First-principles data

Task: estimate the vdW-DF-cx result for neutral antisite platinum on the palladium sublattice in L12 Pd3Pt (32-atom cell, Pd-rich growth conditions) (remark: doubtful: it includes the strain energy of another functional's geometry).
Answer: formation energy E_f 0.04 eV

Task: estimate the MS2 result for a neutral Hg-on-S antisite in HgZnSSe (R3m) (28-atom cell, from the pure elements) (remark: doubtful: it includes the strain energy of another functional's geometry).
Answer: formation energy E_f 2.25 eV

Task: estimate the LDA result for a neutral vacant nitrogen site (site 2 of 4) in alpha-germanium(IV) nitride (28-atom cell, Ge-rich growth conditions) (remark: doubtful: it includes the strain energy of another functional's geometry).
Answer: formation energy E_f 2.66 eV

Q: What does LDA give for the neutral selenium self-interstitial in Sb4SSeTe4 (P1) (30 atoms per supercell, pure elements as reference) (remark: doubtful: it includes the strain energy of another functional's geometry)?
A: The formation energy E_f is 1.27 eV.

Q: What does PBEsol+D3(BJ) give for a neutral vacant lithium site in LiHgP (R3m) (referenced to the elemental phases, 24 atoms per supercell, biaxial ε∥ = +3% in (111)) (remark: doubtful: it includes the strain energy of another functional's geometry)?
A: The formation energy E_f is 1.96 eV.

Task: estimate the PBEsol result for a neutral vacant cobalt site in RuCo3Si4 (R3) (32 atoms per supercell, pure elements as reference).
Answer: formation energy E_f 1.32 eV

Q: What does r2SCAN give for a neutral vacant lithium site in LiPd2Sb (Fm-3m) (32 atoms per supercell, pure elements as reference) (remark: doubtful: it includes the strain energy of another functional's geometry)?
A: The formation energy E_f is 1.51 eV.

Task: estimate the PBE+D3(BJ) result for neutral antisite antimony on the gallium sublattice (next to 2 As and 2 Sb) in Ga3As2Sb (Cm) (30 atoms per supercell, pure elements as reference) (remark: doubtful: it includes the strain energy of another functional's geometry).
Answer: formation energy E_f 2.12 eV

Q: What does LDA give for the neutral tin self-interstitial in ordered Si0.5Ge0.25Sn0.25 (P-4m2) (referenced to the elemental phases, 32 atoms per supercell, biaxial ε∥ = +2% in (001)) (remark: doubtful: it includes the strain energy of another functional's geometry)?
A: The formation energy E_f is 2.82 eV.

Q: What does revPBE give for a neutral vacant cadmium site (site 1 of 3) in ordered Cd0.75Zn0.25S (P3m1) (32 atoms per supercell, pure elements as reference) (remark: doubtful: it includes the strain energy of another functional's geometry)?
A: The formation energy E_f is 3.41 eV.

Q: What does PBEsol give for a neutral vacant silicon site (site 2 of 4) in RuNiSi (Pm) (24 atoms per supercell, pure elements as reference)?
A: The formation energy E_f is 2.98 eV.

Task: estimate the PBE result for a neutral vacant cobalt site in LiSr2CoN2 (P42/mnm) (24 atoms per supercell, pure elements as reference).
Answer: formation energy E_f 2.47 eV

Q: What does PBEsol give for a neutral vacant platinum site in HfPtSi (Pnma) (24 atoms per supercell, pure elements as reference)?
A: The formation energy E_f is 3.14 eV.

Q: What does PBE give for the neutral germanium self-interstitial in diamond-cubic germanium (Fd-3m) (32 atoms per supercell, pure elements as reference) (remark: doubtful: it includes the strain energy of another functional's geometry)?
A: The formation energy E_f is 3.91 eV.

Task: estimate the PBE+D3(BJ) result for a neutral vacant sulfur site in TiSeS (P-3m1) (24 atoms per supercell, pure elements as reference).
Answer: formation energy E_f 3.11 eV

Q: What does PBEsol give for a neutral vacant zirconium site in rock-salt zirconium mononitride (Fm-3m) (32-atom cell, N-rich growth conditions) (remark: doubtful)?
A: The formation energy E_f is -0.31 eV.

Q: What does r2SCAN give for a neutral vacant iridium site (6-fold site) in Sc4Ir7Si6 (Im-3m) (34 atoms per supercell, pure elements as reference)?
A: The formation energy E_f is 5.76 eV.

Task: estimate the PBEsol result for neutral antisite antimony on the yttrium sublattice in yttrium platinum antimonide (F-43m) (24 atoms per supercell, pure elements as reference).
Answer: formation energy E_f 3.30 eV

Task: estimate the SCAN result for a neutral Al-on-Li antisite in LiAlH4 (I41/a) (60-atom cell, from the pure elements) (remark: doubtful: it includes the strain energy of another functional's geometry).
Answer: formation energy E_f 3.65 eV

Q: What does PBE give for a neutral vacant strontium site in cubic STO (35 atoms per supercell, pure elements as reference) (remark: doubtful: it includes the strain energy of another functional's geometry)?
A: The formation energy E_f is 8.34 eV.

Q: What does PBE+D3(BJ) give for neutral antisite copper on the silver sublattice in Na2AgCuO4 (Pm) (biaxial ε∥ = +0.5%, (100) plane in the ordered lattice's basis, cell size 32 atoms, μi at pure-element values) (remark: doubtful: it includes the strain energy of another functional's geometry)?
A: The formation energy E_f is -1.51 eV.

Q: What does PBEsol give for a neutral vacant cadmium site in cadmium silicon arsenide (R3m) (28 atoms per supercell, pure elements as reference)?
A: The formation energy E_f is 0.33 eV.

Q: What does SCAN give for a neutral vacant carbon site (next to 6 Hf) in HfTaC2 (R-3m) (32 atoms per supercell, pure elements as reference) (remark: doubtful: it includes the strain energy of another functional's geometry)?
A: The formation energy E_f is 1.87 eV.

Task: estimate the MACE-MPA-0 (machine-learned potential) result for a neutral W vacancy (site 2 of 2) in W3MoSi8 (P2/m) (24-atom cell, from the pure elements).
Answer: formation energy E_f 2.98 eV

Q: What does SevenNet-0 (machine-learned potential) give for a neutral O vacancy (3-fold site) in BaCaTi2O6 (Amm2) (30-atom cell, from the pure elements)?
A: The formation energy E_f is 4.72 eV.

Q: What does PBEsol give for a neutral vacant titanium site in ordered Hf0.5Ti0.5Si2 (Amm2) (30 atoms per supercell, pure elements as reference)?
A: The formation energy E_f is 2.84 eV.

Q: What does PBE give for a neutral vacant platinum site in HfPt2Se6 (P-3m1) (36 atoms per supercell, pure elements as reference) (remark: doubtful: it includes the strain energy of another functional's geometry)?
A: The formation energy E_f is 2.94 eV.

Task: estimate the PET-OMat-S (machine-learned potential) result for a neutral vacant sulfur site (next to 1 Sn and 2 Zr) in ZrSnS2Se2 (Pm) (24 atoms per supercell, pure elements as reference) (remark: doubtful: it includes the strain energy of another functional's geometry).
Answer: formation energy E_f 1.52 eV

Q: What does PBE+D3(BJ) give for a neutral vacant hafnium site in hafnium ditelluride (P-3m1) (27-atom cell, Hf-rich growth conditions)?
A: The formation energy E_f is 4.12 eV.

Task: estimate the PBEsol result for a neutral vacant sulfur site (site 3 of 3) in ordered ZnS0.6Se0.4 (Cm) (30 atoms per supercell, pure elements as reference).
Answer: formation energy E_f 3.76 eV

Task: estimate the LDA result for neutral antisite titanium on the zirconium sublattice in ZrTiNO (R3m) (28 atoms per supercell, pure elements as reference) (remark: doubtful: it includes the strain energy of another functional's geometry).
Answer: formation energy E_f 0.36 eV

Task: estimate the PBEsol result for a neutral vacant gallium site in corundum-type gallium(III) oxide (40-atom cell, Ga-rich growth conditions).
Answer: formation energy E_f 9.31 eV